Calculated properties

r²SCAN+D3(BJ) run on C₆Br₄S₄ (space group P2₁/c) finished: mean distance from the Br site to its first shell of neighbours = 1.864 Å
LAK run on CsCl-type YSb (space group Pm-3m) finished: density of states within about 0.2 eV of the Fermi level = 0.694 states/eV per atom